According to DFT-r2SCAN, Sc₃₀Ti₆N₃₆F (P1) (no spin) has an atomic volume of 11 Å^3/atom.
At the G0W0 from r2SCAN, before the exciton level, CdC6H9N9·3H2O (Cc) shows a theoretical fundamental gap from G0W0 without electron–hole interaction of 7.74 eV.
At the DFT-r2SCAN level, In₂Se₂S (Cc) shows a net magnetization of 0.0 μ_B/atom.
According to DFT-PBEsol, Y3Al4 (Immm) (remark: the magnetic order is undecided) has a net magnetization of 0.1 μ_B/atom.
At the r2SCAN+rVV10 level, V₅S₈ (C2/m) shows an atomic volume of 17 Å^3/atom.
At the r2SCAN+rVV10 level, the (110) surface of YPtSb (F-43m) shows a specific surface energy of 1.4 J m-2.
At the DFT-r2SCAN level, the (100) surface of Y2Co2O7 (Fd-3m) shows a specific surface energy of 1.9 J m-2.
According to DFT-r2SCAN, Ti2ZnGa (P4/mmm) has a crystallographic density Dx of 6.17 g/cc, an E_hull (compound itself excluded from the hull) of 11 meV per atom, a cohesive energy of 3.84 eV atom⁻¹ and a total density of states (TDOS) at EF of 0.29 per eV per atom.
At the DFT-HSE06 level, Cd₃BeTe₄ (I4̄2m) shows an atomic volume of 32 Å^3/atom.
According to DFT-r2SCAN, the (051) surface of Fe2Pt3 (Fdd2) has a specific surface energy of 1.8 J m-2.
At the r2SCAN+U level, α-Cu₃V₂O₈ (P1̄) shows a largest atomic magnetic moment of 0.72 Bohr magnetons, a saturation magnetisation μ_0M_s of 0.00 T and an energy of the lowest non-ferromagnetic order relative to the ferromagnetic state of -5 meV per magnetic atom.
According to DD-RSH-CAM with spin-orbit coupling, In2TeSe2 (I41md) has a theoretical excess of the smallest direct bandgap over the fundamental bandgap at the DD-RSH-CAM level of 0.00 eV.
At the DFT-r2SCAN level, Tb₂Pt₆Ga (C2/m) shows a crystallographic density Dx of 15.91 g/cc, an E_hull (compound itself excluded from the hull) of -13 meV per atom and a total density of states (TDOS) at EF of 0.45 per eV per atom.
At the DFT-r2SCAN level, NiAs-type IrSb(213̄0) shows an E_vac − EF of 4.9 eV.
At the r2SCANh level, Mg4ZrN4 (P-1) shows a theoretical smallest valence-to-conduction band separation at the same k-point of 2.66 eV, a crystallographic density Dx of 3.55 g/cc and an E_hull (compound itself excluded from the hull) of 120 meV per atom.
At the DFT-r2SCAN level, ScWN₃ (C2/c) shows an atomic volume of 14 Å^3/atom.
According to DFT-r2SCAN, Sc6Rh2In (Immm) has a ΔHf of -0.6 eV atom⁻¹.
At the RPBE level, Dy₅SiS₅(010) (C2/m) shows a N adsorption energy (RPBE) of -0.14 eV.
According to G0W0 from r2SCAN, BaSm₂S₄ (Pnma) (remark: 4f levels left out) has a theoretical QP gap at the G0W0 level of 3.15 eV.
According to DFT-HSE06, LiCuGa₂Te₄ (I4̄) has a theoretical smallest valence-to-conduction band separation at the same k-point of 1.84 eV and a theoretical band gap with SOC of 1.56 eV.
According to r2SCAN+U, Mn₇F₁₆ (C2/m) has a largest atomic magnetic moment of 4.23 Bohr magnetons, a saturation magnetisation μ_0M_s of 0.88 T and an energy of the lowest non-ferromagnetic order relative to the ferromagnetic state of -7 meV per magnetic atom.
At the r2SCAN+rVV10 level, K₂TcBr₄Cl₂ (I4/mmm) shows a ΔHf of -1.4 eV atom⁻¹.
According to r2SCAN+rVV10, Ca₃Au₂Bi₂(114) (Immm) has an E_vac − EF of 3.8 eV.
At the DFT-HSE06 level, ordered GeTe₀.₅Se₀.₅ (R3̄m) shows a theoretical smallest valence-to-conduction band separation at the same k-point of 0.53 eV and a theoretical band gap with SOC of 0.43 eV.